Formula, Symmetry, System, Method, Remark, Result
breakup of the free negative ion P(CF₃)⁻ into separated P and CF₃⁻ fragments, -, -, ωB97M-V//ωB97X-D3(BJ), not checked against measurements, dissociation energy (T = 0 K) 2.76 eV
"bare Si(100), with buckled dimers (p(2×2)) versus dried amorphous SiO2, with strained, exposed Si and 1.4 free OH per nm²", -, "initial uptake of AsH3 with no inhibitor, precursor supplied at 10 Pa", transition-state theory on r2SCAN+rVV10 (no better than guessing on published processes), "this method missed its lab check on sticking probabilities; first steps on ideal surfaces, not a film's selectivity; one patch of a glass that a learned potential made; the limits are for a further step that takes 1 s or no time; the slab has a lower form; this approach missed its lab check on selectivity", lower bound on log10 S at 600 °C (S being the uptake rate on bare Si divided by that on dried SiO₂) 4.4; upper bound on log₁₀[r_uptake(bare Si)/r_uptake(dried SiO₂)] at T = 600 °C 8.9
gas-phase reaction MoH2Cp2 + HOSiH2OSiH2OH → MoH(OSiH2OSiH2OH)Cp2 + H2, -, path: proton relay through the neighboring OH; second reactant: a molecular model of a pair of neighbouring silanols; surface modeled: silica, ωB97M-V//ωB97X-D3(BJ), not checked against measurements; the direct proton transfer may be lower, enthalpy of the singlet transition state relative to the separated reactants at 298 K 153.5 kJ mol⁻¹
Cl/Si(100)-(2×1) with Cl-Si-Si-Cl dimers, -, "etch step (*Si)2(*SiCl)SnCl + HCl(g) → (*Si)(*SiCl)SnCl2 + *SiH (HCl breaking the Sn-Si back bond; Sn in place of the reacting Si atom), 1.18 nm² surface cell", HSE06-D3(BJ)//r2SCAN+rVV10, "its k-points omit Γ, so the gap may be too wide", "calculated E_gap (thin slab, incl. surface states, before reaction) 1.92 eV; position of the slab's highest filled level prior to reaction, with the vacuum level set to zero -6.58 eV; slab LUMO energy vs. vacuum before the reaction step -4.66 eV; calculated energy gap Eg of the thin slab with its surface states at the transition state 1.77 eV; calculated thin-slab energy gap with the products still on the surface, taking surface states into account 2.01 eV"
"Na and Ga co-doped wurtzite ZnO (25% and 25% of cation sites, respectively)", -, "zero stress, one Zn₂₄Na₁₂Ga₁₂O₄₈ special quasirandom structure (SQS)", r2SCAN+rVV10, -, effective coordination number of oxygen 3.3; average bond distance of O to its bonded neighbors 1.945 Å
low-density amorphous structure of InGaZnO₄ at 5.53 grams per cubic centimetre, -, "O atom (bonded to 3 In at 2.06 to 2.10 Å), undefected host, quenched structure no. 4", HSE06 on r2SCAN geometries, such values missed their lab check; a learned potential made the glass, C_Q(¹⁷O) 3.90 MHz
monoclinic (P21/c) ZrO₂ with Gd on 12.5% and Ce on 6.25% of cation sites and compensating vacancies on 3.12% of O sites, -, "zero stress, one Zr₂₆Gd₄Ce₂O₆₂ special quasirandom structure (SQS)", HSE06 on r2SCAN+rVV10 geometries, not checked against measurements; 4f levels left out, calculated band gap (counting any defect levels) 3.77 eV
aqueous silicon–hydrogen bond oxidation in the Si(SiH₃)F₂–H cluster model of Si with peracetic acid as the oxidizing agent, -, "with 3 extra water molecules treated explicitly, 1 mol L⁻¹ etchant, oxidation via a multistep mechanism", LC-ωPBE-D3(BJ)/SMD//B3LYP-D4, this method missed its lab check, "Gibbs free energy of association of the separated reactants into the reactant complex at 25 °C 25.2 kJ mol⁻¹; relative Gibbs energy of TS1 (Si-O bond forming and H transfer, 25 °C, separated reactants taken as zero) 28.4 kJ mol⁻¹; free energy of the adduct intermediate relative to the isolated reactants at 25 °C 30.5 kJ mol⁻¹; Gibbs free energy change from the separate reactants to transition state 2 (O–H bond formation, Si–H and O–O bond rupture, H transfer) at 25 °C 92.7 kJ mol⁻¹; ΔGPC relative to isolated reactants (T = 25 °C) -443.8 kJ mol⁻¹"
"amorphous multicomponent oxide with In, Ga and Zn cations in a mole ratio of 2:1:1", -, "O atom (bonded to 2 In and 1 Ga; 3.15 Å from the defect) at interstitial H (charge +1; as a hydroxyl; nearest metals Zn at 2.5 Å, In at 2.6 Å, In at 2.7 Å, In at 2.9 Å and In at 3.2 Å)", LAK on r2SCAN geometries, such values missed their lab check; a learned potential made the glass, C_Q(¹⁷O) 4.13 MHz
hexagonal gallium nitride, -, "boron–vacancy complex (B_Ga–V_Ga), charge -2, spin 1/2, about C1 symmetry, nucleus: N with 1 B at 1.66 Å and 3 Ga at 1.99 to 2.00 Å, 2.5 Å from the atom with the most spin", DD-PBE0 on HSE06 geometries, -, ¹⁴N isotropic hyperfine coupling constant 16.7 MHz; nitrogen-14 anisotropic hyperfine parameter (A∥ − a)/2 3.75 MHz; e²Qq/h (¹⁴N) 0.79 MHz; spin density integrated over the atom's Voronoi cell 0.071 electrons
orthorhombic dinickel silicide, "Pnma, No. 62", "random distribution of Ni on the Si sublattice, concentration 19% on the silicon sublattice, 6.2 per 100 sites overall", r2SCAN on PBEsol geometries, -, approximate relative contribution of silicon to the PDOS at EF 3 %; approximate relative contribution of nickel to the PDOS at EF 97 %
amorphous In-Ga-Zn oxide (In:Ga:Zn = 3:1:1), -, "In atom (bonded to 6 O; 3.38 Å from the defect) at an O vacancy holding two H (charge 0; as two H on metals; the missing O was bonded to 1 In and 3 Zn; nearest metals Zn at 1.9 Å, Zn at 2.1 Å, In at 2.1 Å, Zn at 2.8 Å and Zn at 3.3 Å)", HSE06 on r2SCAN geometries, "such values missed their lab check, which had only other elements; a learned potential made the glass", indium-115 quadrupolar coupling C_Q 183 MHz
gas-phase dissociative ionization e⁻ + RuMe(CO) → Ru(CO) + CH3⁺ + 2 e⁻, -, -, r2SCAN-D4//ωB97X-D3(BJ), not checked against measurements, thermodynamic threshold (T = 0 K) 12.41 eV
a free-standing (001) film of 4 cation layers cut from tetragonal (P42/nmc) ZrO2, -, "indexed on a 3.6 × 3.6 × 5.2 Å cell, with 2 H2O taken up on each face per 26 Å² cell", LDA on r2SCAN+rVV10 geometries, "not checked against measurements; the film left that phase as it relaxed, and what it became depends on the search", "slab energy in excess of the bulk crystal and free H₂O at 0 K, divided by the total area of both surfaces -0.684 J/m²; energy above the monoclinic bulk (space group P21/c), with H₂O referenced to the free molecule at 0 K -221.2 meV per cation"
monoclinic ordered Ga₀.₁₂₅Al₀.₈₇₅N, "Cm, No. 8", "substitutional yttrium impurity at the gallium site (Y_Ga), ordered alloy, chemical potentials referenced to the elemental phases", rev-vdW-DF2 with HSE06 band edges, not checked against measurements, E_form (EF at midgap) -0.33 eV; equilibrium charge state for a mid-gap Fermi level 0.00 e
a 6-atom Nb cluster on Cu(111), -, unreacted with the surface, r2SCAN+rVV10, "this method missed its lab check; a larger cell may hold a lower, longer shape", energy of the heaped or upright form less the flat-lying form 0.45 eV
"amorphous multicomponent oxide with In, Ga and Zn cations in a mole ratio of 2:1:2", -, "O atom (bonded to 1 In, 1 Ga and 1 Zn; 2.66 Å from the defect) at interstitial H (charge -1; as a hydroxyl; nearest metals Ga at 2.5 Å, Ga at 2.6 Å, Zn at 2.7 Å, Zn at 2.7 Å and Zn at 3.0 Å)", r²SCAN, "such values missed their lab check; a learned potential made the glass; it may ionize in a larger cell; metals trap two of the electrons, and in HSE06 such forms are almost never as stable as charge +1; includes a lasting rearrangement of the glass", C_Q(¹⁷O) 4.48 MHz; EFG asymmetry parameter η 0.24
"initially bare Mo(110), after adsorbing 14.3 Br per nm²", -, "reaction 1/2 Br2(g) → Br(surface), 0.84 nm² cell", rev-vdW-DF2//r2SCAN+rVV10, "r2SCAN+rVV10 missed its lab check; a rebuilt layer, which a real surface needn't reach", "mean ΔE_rxn from zero up to this coverage -1.63 eV; incremental reaction energy, averaged from 10.7 per nm² up to this coverage -0.48 eV"
single Nb atom on freestanding 1H-MoS₂ monolayer with one S vacancy in the top S layer, -, -, r2SCAN+rVV10, "not checked against measurements; from below, a trap on the path costs more to leave", "penetration barrier from above, relative to the landing site 4.39 eV; through-sheet diffusion barrier from below, starting at the landing site 1.83 eV"
wz-GaN with a cation-site Sc concentration of 33.3%, -, "(0001) film, +3% epitaxial strain, one Ga₃₂Sc₁₆N₄₈ SQS supercell, single-domain state", r²SCAN, the same calculation in r2SCAN+rVV10 missed its lab check, "out-of-plane d33,f of a substrate-clamped film 15.41 pm/V"
the hcp Ru(0001) / 11 atomic planes of Ta-terminated WC-type TaN(0001) / hcp Ru(0001) junction, -, "listed from the bottom up, matched at 16:13:16 surface cells, strained by up to 1.4%, each crystal's close-packed rows turned from the last one's by 14° then 14°", r²SCAN, an idealized interface, "net Bader charge per unit area of the lower Ru -5.2 e/nm²; net sheet charge density of the TaN (Bader partitioning) 10.4 e/nm²; σ_Bader(Ru, top) -5.2 e/nm²"
P + Tl system (two neutral atoms in free space), -, "lowest state identified, atoms colliding head-on, vs. initial relative kinetic energy", scalar-relativistic MP2, not checked against measurements, internuclear separation at closest approach for E = 300 eV 0.840 Å; internuclear separation at closest approach for E = 1000 eV 0.599 Å
"hydroxylated α-cristobalite SiO₂(101) (4.9 OH/nm², single silanols)", -, "etch step (*O)2HfF2 + HF(g) → (*O)HfF3 + *OH (HF breaking the Hf-O back bond; once the site has reacted with 1 HF; Hf in place of the reacting Si atom; the site also has a dative bond to *OH), 1.63 nm² surface cell", r2SCAN+rVV10, -, ΔZPE for reactant adsorption 0.08 eV; zero-point energy correction to the reaction energy relative to the separated reactants 0.10 eV
gas-phase dissociative electron attachment e⁻ + Se(vinyl)Cl → Se(vinyl)⁻ + Cl, -, -, PBE0-D3(BJ)//ωB97X-D3(BJ), not checked against measurements, thermodynamic threshold (T = 0 K) 0.57 eV